DFT results

Task: estimate the HSE06 result for monoclinic Zn2Al2SiGeO8F2 (No. 5).
Answer: ρ 4.556 g/cm^3, average nearest-neighbor distance 1.767 angstrom, cell length a 5.913 angstrom, b-axis lattice constant 8.612 angstrom, cell parameter along the c axis 7.081 angstrom and β angle of the conventional unit cell 114.1 degrees